Simulation summary

When the reaction As-As + HF → As-F + H-As of one molecule with one As-As bond in vitreous As₂Se₃ (at one typical 2.52 Å bond, attacked As bonded to 2 Se and 1 As, leaving As bonded to 2 Se and 1 As at 93° and 106° to the bond) is calculated with r2SCAN+rVV10 (remark: a learned potential made the glass; the highest of 3 saddles; a higher saddle may lie on the way), the ZPE(TS) − ZPE(free gas) − ZPE(empty glass) is -0.07 eV.
We ran r2SCAN+rVV10 on the reaction Ge-O + HBr → Ge-Br + H-O of one molecule with one Ge-O bond in amorphous GeO2 (at one 1.76 Å bond picked as typical, with the attacked Ge bonded to 4 O, and the leaving O to 2 Ge at an angle of 116° to the bond) (remark: a learned potential made the glass; the highest of 2 saddles; rough, as the saddle's unstable mode wasn't resolved; the attacked bond doesn't fully break) and found that its ZPE(TS) − ZPE(free gas) − ZPE(empty glass) is 0.13 eV.
When the reaction O-InMe2* + H → O-InMe* + CH4 (ligand's removal by a hydrogen atom; following O-H* + InMe3 → O-InMe2* + CH4; the grafted In is bonded to one O and one OH of the surface) on hydroxylated α-cristobalite SiO₂(101) (single silanols, 4.9 OH/nm²) (A_cell = 1.63 nm²) is calculated with r2SCAN+rVV10, the zero-point energy correction to the transition-state energy relative to the separated reactants is 0.07 eV and the zero-point energy correction to the reaction energy (separated reactants to separated products) is 0.21 eV.
We ran r2SCAN+rVV10 on the etch step NF3(g) → 2 F (each on 3 Ta) + NF (on 3 Ta) (NF3 breaking its N-F bond) on θ-TaN(0001) with Ta termination, bare (0.89 nm² slab cell) (remark: its electronic state is in doubt; the surface is metastable, as it has a lower form) and found that its zero-point energy correction to the transition-state energy, relative to the separated reactants is -0.04 eV, its zero-point correction to the adsorption energy before reaction is -0.01 eV and its change in zero-point energy from the separated reactants to the product is 0.00 eV.
We ran r2SCAN+rVV10 on the ligand transfer F* + TiBr4 → Br* + TiFBr3, which hands Br to a top Zn atom (originally bonded to 4 F and 1 O) on fluorinated wurtzite ZnO(10-10), with 11.9 F per nm² (1.34 nm² cell) (remark: the surface is metastable, as it has a lower form) and found that its zero-point energy correction to the transition-state energy, relative to the separated reactants is 0.01 eV and its zero-point energy correction to the reaction energy, from separated reactants to separated products is 0.00 eV.
When the reaction In-O + NH3 → In-NH2 + H-O of one molecule with one In-O bond in amorphous InGaZnO4 (at one 2.13 Å bond picked as typical, with the attacked In bonded to 5 O, and the leaving O to 1 Ga, 2 Zn and 1 In at angles of 110°, 114° and 116° to the bond) is calculated with r2SCAN+rVV10 (remark: a learned potential made the glass; other bonds change too; rough, as the saddle's unstable mode wasn't resolved), the ZPE(TS) − ZPE(free gas) − ZPE(empty glass) is 0.05 eV.
When the etch step (*N)2SiF2 + HF(g) → (*N)SiF3 + *NH (HF breaking the Si-N back bond, with a neighbouring group of the surface as the proton's relay; once the site has reacted with 1 HF) on amorphous Si₃N₄ slab bearing 4.3 NH₂ and 4.3 NH per square nanometer of surface (fourfold-coordinated Si, initially 1.59/1.61 Å from its F neighbors and 1.73/1.75 Å from its N neighbors, 1.73 Å bond dissociates, 1.16 nm² simulation cell) is calculated with r2SCAN+rVV10 (remark: one patch of a glass that a learned potential made; one site of one small amorphous model; the surface is metastable, as it has a lower form), the ZPE correction to the transition-state energy relative to the separated reactants is 0.04 eV.